Computed values

According to r2SCAN+rVV10 on rescaled rev-vdW-DF2 geometries, B substituting for one Si atom in the outermost atomic layer of Si-terminated CoSi2(111) (remark: the same calculation in rev-vdW-DF2 missed its lab check on pure metals; the thin clean slab is slightly more stable with its upper planes slid) has a reaction energy of B-for-Si substitution by BH3 gas, with 3/2 H2(g) and solid Si as by-products of 0.30 eV.